La2Si2Te [R-3m] was studied in HSE06, where its volume equals 26.2 Å^3/atom. Within r2SCAN+rVV10, Cu2TeI3Br3 [P1] (remark: doubtful) is found to have a me* of 0.54 m0. Within PBEsol, Si3C [P3m1] (under an applied pressure of 6 GPa) (remark: doubtful: the cell's symmetry or starting geometry may have kept it from a lower structure) is found to have a volume of 13.7 Å^3/atom. TlNaCdO2 [C2/m] was studied in MVS, where its direction-averaged hole mass mh (harmonic mean) equals 1.202 m0. Sr2Rh3Zn [R-3m] was studied in r2SCAN, where its basal-plane resistivity due to electron-phonon scattering at 300 K equals 45.74 μΩ-cm, its e-ph resistivity at 300 K (I ∥ c) equals 110.1 μΩ-cm, its EPC constant λ equals 0.570 and its electron MFP at 300 K equals 5.550 nm. GaAl3N3As [Cm] (at 6 GPa) was studied in HSE06, where its calculated band gap Eg equals 0.00 eV. Within BLYP, MgPb2SnSe2S2 [P2/m] is found to have an enthalpy of formation of -0.70 eV atom⁻¹. Within BEEF-vdW, KCu2SbSe4 [I-42m] is found to have a density of states within about 0.2 eV of the Fermi energy of 0.123 states/eV per atom. Within r2SCAN, Ga2SiS [I-42d] (uniaxially strained by +2% along [100], zero transverse strain) is found to have a strain energy per atom of 2.765 meV atom⁻¹ and an axial stress under uniaxial loading (tensile positive) of 2.040 GPa. Pt3ZrS5Te3 [P3m1] was studied in rVV10, where its enthalpy of formation equals -0.58 eV atom⁻¹. TaV2Ru [F-43m] was studied in PBEsol (remark: without LO-TO splitting), where its ω_max(Γ) equals 283 1/cm. Within MACE-MPA-0 (machine-learned potential), Pt2Au3 [R-3m] (ε_biax = -2% in the (0001) plane) is found to have a strain energy per atom of 11.96 meV atom⁻¹ and a mean biaxial stress (tension positive) of -6.089 GPa. TaNb2Mo5 [I4/mmm] was studied in PBEsol, where its density of states within about 0.2 eV of the Fermi energy equals 0.529 states/eV per atom, its Voigt–Reuss–Hill shear modulus equals 104.8 GPa, its Hill Young's modulus EH equals 275.4 GPa, its elastic modulus C11 equals 378.0 GPa, its elastic modulus C12 equals 211.8 GPa and its elastic modulus C13 equals 151.6 GPa. rock-salt magnesium selenide [Fm-3m] (-3% axial strain in the [111] direction) was studied in PBEsol, where its strain energy per atom equals 6.150 meV atom⁻¹ and its axial stress under uniaxial loading (tensile positive) equals -3.182 GPa. Hf4O [Pm-3m] was studied in LDA, where its enthalpy of formation equals -1.23 eV atom⁻¹. CuAu-ordered copper indium sulfide was studied in r2SCAN+D3(BJ)-ATM, where its calculated direct gap Eg,dir equals 0.362 eV. As measured, CuInS2 (chalcopyrite, I-42d) has a band gap of 1.53 eV.